Formula; Space group; System; Theory; Remark; Result
Cu; Fm-3m, No. 225; H-O interstitial pair, 108-site supercell, 3.60 Å apart, sharing 1 host neighbour, H beside 6 Cu, O beside 6 Cu; PBEsol on rescaled r2SCAN geometries; not checked against measurements; E_bind (> 0 attractive, < 0 repulsive) -0.062 eV
Al; Fm-3m, No. 225; H-N interstitial pair, 108-site supercell; PBEsol on rescaled r2SCAN geometries; "not checked against measurements; takes r2SCAN's k-mesh correction, which is too large for this functional"; binding energy of the lowest-energy configuration found (positive = attractive) 0.115 eV